Calculated properties

amorphous SiO₂ with 4.1 OH per 100 Å² of surface, reaction O-[C5H13O2Si]* + RuCp2 → O-Ru(C5H5)* + [C5H13O2Si]C5H5 (RuCp2 = bis(cyclopentadienyl)ruthenium) at a full inhibitor layer of trimethoxy(propyl)silane (bound by Si(nPr)(OMe)3 + H* → SiC5H13O2* + CH4O; 2.8 per nm²), less one molecule per cell,, 10 Pa gas pressure, 1.45 nm² cell; transition-state theory on optB88-vdW//r²SCAN+rVV10 (remark: not checked against measurements; a higher saddle may lie on the way; from a constrained structure, not a true saddle; one patch of a glass that a learned potential made; the separated products may be too high; the slab has a lower form; with estimated vibrations); log10 of the site-normalised net rate (s⁻¹) at 150 °C, parallel reactions not considered -34.7; log10 of the site-normalised net rate (s⁻¹) at 250 °C, parallel reactions not considered -28.2; log10 of the site-normalised net rate (s⁻¹) at 350 °C, parallel reactions not considered -23.8